Simulation summary

Compound	Functional	Remark	Zero-frequency dielectric constant
amorphous Al69Ge14Si9B8 oxide	DFT (r2SCAN)	a learned potential made the glass	8.27
amorphous Ti21.7Ta9.1Pb1.6O67.6	DFT (r2SCAN)	a learned potential made the glass	26.0